Computed values

- CsTi$_2$As$_2$O (I4/mcm, No. 140), (100)-oriented surface, slab: large: RPBE adsorption energy of CO calculated with the RPBE functional -1.13 eV
- Rh$_4$Pd$_2$Pt (R$\bar{3}$m, No. 166), (0001)-oriented surface: RPBE adsorption energy of CO calculated with the RPBE functional -1.17 eV
- CuHf$_4$S$_8$ (F$\bar{4}$3m, No. 216), (100)-oriented surface: RPBE adsorption energy of CO calculated with the RPBE functional -0.44 eV
- RhPd4Ga2Al4 (P-3m1), (0001) surface, slab: large: RPBE adsorption energy of CO calculated with the RPBE functional -0.26 eV
- Li$_5$Hf$_{13}$N$_{16}$ (P2/m, No. 10), (001)-oriented surface, slab: large: RPBE adsorption energy of CO calculated with the RPBE functional -0.34 eV
- ZrTaN (P4/mmm), (001) surface: RPBE adsorption energy of CO calculated with the RPBE functional -0.56 eV
- ScPt5Si (P4/mmm), (001) surface: RPBE adsorption energy of CO calculated with the RPBE functional -1.05 eV
- ZnAlCrS4 (Imma), (110) surface, slab: large: RPBE adsorption energy of CO calculated with the RPBE functional -0.54 eV
- hafnium silicon telluride (HfSiTe) (P4/nmm, No. 129), (001)-oriented surface, slab: large: RPBE adsorption energy of CO calculated with the RPBE functional -0.01 eV
- GaSn$_2$Bi (I$\bar{4}$2d, No. 122), (001)-oriented surface: RPBE (remark: relaxed again to a volume 10% larger than its try's) adsorption energy of CO calculated with the RPBE functional -0.18 eV, adsorption energy of COOH calculated with the RPBE functional -0.07 eV, DFT-RPBE adsorption energy of CO relative to that of COOH -0.11 eV
- Ti$_3$WAl$_2$Si$_6$ (Cm, No. 8), (001)-oriented surface: RPBE adsorption energy of CO calculated with the RPBE functional -1.03 eV
- Rb$_3$Cr$_7$O$_{12}$ (C2/m, No. 12), (001)-oriented surface: RPBE adsorption energy of CO calculated with the RPBE functional -0.49 eV, adsorption energy of H$_2$O calculated with the RPBE functional -0.88 eV, DFT-RPBE adsorption energy of CO relative to that of H$_2$O 0.39 eV